crystal & symmetry & system & functional & remark & result \\
\hline
CuAu-I ordered As2GaIn & - & Ni(Ga) defect, ordered alloy, ground-state structure in each charge state & hybrid DFT (HSE06) & not checked against measurements & lowest principal value of the elastic dipole (positive if it expands the crystal) (charge -1, Fermi level at the valence band top) -4.1 eV; middle principal value of the elastic dipole (positive if it expands the crystal) (charge -1, Fermi level at the valence band top) -1.8 eV; highest principal value of the elastic dipole (positive if it expands the crystal) (charge -1, Fermi level at the valence band top) 0.0 eV \\
fluorine substituting for oxygen in amorphous indium gallium oxide with In:Ga = 1:2 & - & O site coordinated by two Ga (1.85, 2.21 Å) and two In (2.12, 2.19 Å) in the pristine host & DD-PBE0 & a learned potential made the glass; not checked against measurements; one site in one model & Fermi level, counted upwards from the conduction band minimum, at which the ion takes two electrons and parts into a neutral O vacancy and a distant ion (charge +1) -0.12 eV \\
hydroxylated monoclinic HfO2(-111) surface (2.3 terminal OH/nm², 2.3 bridging OH/nm²) & - & surface O atom (bonded to 2 Hf, and to Zr of the adsorbate; 0.6 Å below the adsorbate-free surface's top heavy atom) beside the adsorbed product of the step O-H* + O-Zr(OH)3* → (O)2Zr(OH)2* + H2O (earlier: ZrCl4 binds at O-H and loses Cl as HCl, then H2O replaces the grafted group's Cl with OH, releasing HCl (three times)), at a coverage of 0.76/nm² & HSE06 ΔSCF on r2SCAN+rVV10 geometries & its lab check passed, but had no case like this; the product may have lower forms & core-level O 1s binding energy (from the vacuum level of the adsorbate-free surface, calibrated to one measured line) 535.48 eV; core-level O 1s binding-energy shift (relative to the substrate's own line) 0.29 eV \\
β-Si3N4(0001) with surface densities of 6.0 nm⁻² for NH2 and 6.0 nm⁻² for NH & - & band of the N-H stretch of hydrogen-bonded NH2 bonded to Si (one mode per cell) at the reacting site after the step N-HfCl2(NH2)* + NH3 → N-HfCl(NH2)2* + HCl (earlier: HfCl4 binds at N-H and loses Cl as HCl, then NH3 replaces the grafted group's Cl with NH2, releasing HCl), 1.5 nm² per periodic cell & rev-vdW-DF2 & such values missed their lab check in r2SCAN+rVV10; the product may have lower forms & harmonic wavenumber 3155 cm-1 \\
antimonselite (antimony selenide) & - & Au(Sb) defect, substitutional on Wyckoff letter c (multiplicity 4), selenium coordination number 6, mean neighbour distance 2.95 Å & r2SCAN+rVV10 & - & Bader charge of the Au atom (defect charge +4) 0.22 e; Bader charge of the Au atom (defect charge 0) 0.15 e; Bader charge of the Au atom (defect charge -1) 0.11 e; Bader charge of the Au atom (defect charge -2) -0.02 e \\
amorphous In-Ga-Zn oxide (In:Ga:Zn = 2:1:3) & - & O atom (neighbours Ga at 1.84 Å (which has 4 O), Ga at 1.86 Å (5 O), Zn at 1.92 Å (3 O); 2.78 Å from the defect) at interstitial H (charge -1; as H on metal; nearest metals Zn at 1.6 Å, Zn at 1.7 Å, Ga at 2.5 Å, Zn at 2.5 Å and Ga at 3.0 Å) & HSE06 on r2SCAN geometries & such values missed their lab check; a learned potential made the glass; usually not the lowest form at this charge & quadrupole coupling C_Q of ¹⁷O -4.70 MHz; field-gradient asymmetry η 0.63 \\
the reactant complex of the gas-phase abstraction Mo((CH3)3CN)2(N(CH3)2)2 + CH3 → Mo((CH3)3CN)2(CH3NCH2)(N(CH3)2) + CH4 & - & doublet & ωB97X-D3(BJ) & - & entropy at 298 K and 1 bar relative to the separated reactants -114.6 J/(mol K); total Hirshfeld charge on the first reactant's atoms 0.00 e; net spin population on the first reactant's atoms 0.04 \\
adsorbate-free TiN(100) & - & one impact of a neutral 5 eV H atom, incidence angle 0° from the normal, aimed 0.1 Å from the highest Ti, line passing an Ti (depth 0.2 Å) at 0.10 Å and an N (depth 2.2 Å) at 0.10 Å, 0 K, depths below the host's topmost atom, negative if above & r2SCAN molecular dynamics & one trajectory, not a mean; leaves out the loss to the electrons, which may be larger & gain in potential energy (at 11 fs) -1.11 eV; gain in potential energy (at 52.2 fs) 0.14 eV \\
ZrCp(NMe2)3 adsorbed on Si0.5Ge0.5(100), with OH on each dimer's Si and H on its Ge, on alternate sides of the row & - & associative (non-dissociative) adsorption at 0.82 nm⁻² & r2SCAN+rVV10 & not checked against measurements; one random arrangement of the alloy; at best metastable, as a reacted form is lower in r2SCAN+rVV10 & adsorption energy (negative if bound) -1.07 eV \\
Ga-Zn-O in the amorphous phase (Ga:Zn at. ratio 1:5) & - & Zn atom (bonded to 4 O; 3.28 Å from the defect) at interstitial H (charge +1; as a hydroxyl; nearest metals Zn at 2.3 Å, Zn at 2.5 Å, Zn at 2.5 Å, Zn at 2.6 Å and Zn at 2.7 Å) & DFT (r2SCAN) & such values missed their lab check; a learned potential made the glass & quadrupole coupling C_Q of ⁶⁷Zn 24.2 MHz; field-gradient asymmetry η 0.73 \\
the reaction Al(N(CH3)2)2(EtCp)* → Al(N(CH3)2)2* + (EtCp)* on Al/Ru-terminated RuAl(110) & - & - & rev-vdW-DF2 & this method puts whole depositions too far uphill; an adsorbate's ring lies on the surface, and has nearly left its metal & reaction energy (each species adsorbed separately) 0.09 eV \\
α-cristobalite SiO2(101) with single silanols (one OH per surface Si) at 4.9 per nm² & - & reaction O-AlMeCl* + O3 → O-AlCl(OOOMe)* (oxidant's insertion; following O-H* + AlMe2Cl → O-AlMeCl* + CH4; the grafted Al is bonded to one O and one OH of the surface), in-plane supercell area 1.63 nm² & r2SCAN+rVV10 & - & zero-point correction to the adsorption energy before reaction 0.03 eV; zero-point correction to the reaction energy (from the separated reactants to the product) 0.18 eV \\
fluorinated MgO(111) (13.1 nm⁻² bridging F) after adsorption of 2.2 nm⁻² HF & - & reaction HF(g) → HF(surface, split or whole), 0.92 nm² slab cell & rev-vdW-DF2//r2SCAN+rVV10 & not checked against measurements & mean reaction energy (from zero up to this coverage) -0.24 eV; mean reaction energy (from 1.1 per nm² up to this coverage) -0.35 eV \\
1T-hafnium disulfide & P-3m1, no. 164 & B(S) defect & r2SCAN+rVV10 & - & distance from the B atom to its nearest neighbour, S (charge +5) 1.83 Å; displacement of the B atom from the lattice site (charge +5) 2.91 Å; distance from the B atom to its nearest neighbour, S (charge +3) 1.94 Å; displacement of the B atom from the lattice site (charge +3) 2.32 Å; distance from the B atom to its nearest neighbour, S (charge +1) 1.92 Å; displacement of the B atom from the lattice site (charge +1) 1.98 Å \\
NH2/H-terminated GaN(10-10) (one NH2 on each top-layer Ga, one H on each top-layer N) & - & surface Ga atom (bonded to 3 N, and to O of the adsorbate; 1.9 Å below the adsorbate-free surface's top heavy atom) beside reacted O3 (split into H2NO (with NH2 from the slab, with no bond to the surface) and O2 (on Ga)), at a coverage of 1.01/nm² & HSE06 ΔSCF on r2SCAN+rVV10 geometries & its lab check passed, but had no case like this; other products may be lower & core-level Ga 2p3/2 binding-energy shift (relative to the substrate's own line) 0.20 eV \\
anatase titanium dioxide & - & Ni(Ti) defect, total magnetic moment 1 μB for q = +1 and 0 μB for q = 0 & HISS + one-dimensional multiphonon theory with HSE06 coupling & the same atoms are lower as another defect; a lower electronic state was found; the host also self-traps holes; such values missed their lab check badly, and real capture can be far faster & direct multiphonon capture cross-section at 300 K (hole capture at charge 0) 9.2e-15 cm² \\
shorted MIM capacitor with a wurtzite Al0.75Y0.25N(0001) dielectric and Mo(110) electrodes & - & 8 layers of cations, ordered alloy, minority-cation zigzag chains, bcc Mo electrode at the film's in-plane lattice constant, monodomain & PBEsol on r2SCAN+rVV10 geometries & the same calculation in r2SCAN+rVV10 missed its lab check; the electrode is strained by up to 5.1%; an interface reacted; includes any change in the interface's bonding & change in the electron barrier on polarization switching (pointing away from the electrode minus toward it) -0.68 eV \\
(2×1)-reconstructed Si(100) surface with each dimer atom capped by a single H & - & band of the torsion of CH3 bonded to C (2 modes per cell) at the reacting site after the step Si-H* + Mo(NtBu)2(NMe2)2 → Si-Mo(NtBu)2(NMe2)* + HNMe2, 1.2 nm² per periodic cell & DFT (PBEsol) & not checked against measurements; the product may have lower forms; rough, from few k-points & infrared intensity (per cell, summed over both in-plane directions) 1.6 km/mol \\
pristine Pt(111) & - & Cl atom (in Cl2Si; bonded to Si; one of 2 alike) of reacted SiH2Cl2 (split into Cl2Si (on Pt) and 2 × H (on Pt)), at a coverage of 0.94/nm² & PBEsol ΔSCF on r2SCAN+rVV10 geometries & its lab check passed, but had no case like this; other products may be lower & core-level Cl 2p3/2 binding energy (from the Fermi level, calibrated to one measured line) 198.71 eV \\
a regular Si-Si bond with added 2 F near the interface of SiO2 on Si0.75Ge0.25(001) strained to Si & - & 1.5 Å into the Si0.75Ge0.25 from interface 1 & hybrid DFT (HSE06) & one site in one model; this method missed its lab check & isotropic Ge-73 hyperfine coupling of the atom with the most spin (charge state +1) -104.9 MHz \\
N_3≡P configuration, P substituting for the dangling-bond Si, near the interface of Si3N4 on the polar Al0.25Ga0.75N faces & - & 5.1 Å into amorphous Si3N4 from interface 2 (N face, (000-1), of Al0.25Ga0.75N) & DFT (r2SCAN) & one site in one model; the glass itself may hold the carrier; the defect moves or rebonds away from this site; the same calculation in HSE06 missed its lab check & transition level above valence band of Al0.25Ga0.75N (+2/0) 0.76 eV \\
Al3GaP4 & P-43m, no. 215 & Hf(Ga) defect, ordered alloy, at the chemical-potential limit that minimizes the defect formation energy, μ_Hf = -1.82 eV and μ_Ga = 0 eV referenced to the elements & r2SCAN with HSE06 band edges + a polaron self-interaction correction & not checked against measurements & formation energy with Fermi level at valence band top (charge 0) 2.75 eV \\
titanium disilicide & Fddd, no. 70 & randomly distributed substitutional In on Si sites, concentration 4% on the silicon sublattice, 2.9 per 100 sites overall & LDA on PBEsol geometries & - & density of states at the Fermi level 0.41 states/(eV atom) \\
hydroxylated α-Al2O3(0001), with 15.3 bridging OH per nm² & - & reaction (O)2AlMe* + H2O → (O)2Al(OH)* + CH4 (co-reactant's ligand exchange; following O-H* + AlMe3 → O-AlMe2* + CH4 and then O-H* + O-AlMe2* → (O)2AlMe* + CH4; the grafted Al is bonded to two O and one OH of the surface), 1.37 nm² cell & r2SCAN+rVV10 & - & H-C distance at the transition state (a bond that the reaction forms) 1.42 Å; Al-O distance at the transition state (a bond that the reaction forms) 2.00 Å; O-H distance at the transition state (a bond that the reaction breaks) 1.19 Å; Al-C distance at the transition state (a bond that the reaction breaks) 2.30 Å; lower bound on the transition state's imaginary frequency 979 cm-1 \\